{"compound": "o-HfO2", "space_group": "Pca21", "system": "Y-Si pair (Y_Hf–Si_Hf), charge 0, spin 1/2, about C1 symmetry, nucleus: Y with 8 O at 2.21 to 2.81 Å, part of the defect, 4.44 Å from the atom with the most spin", "method": "r2SCAN on HSE06 geometries", "remark": "a lower, rearranged state exists; the electron may be partly the host's own", "∫(ρ↑ − ρ↓) dV over the atom's Voronoi cell [electrons]": 0.000}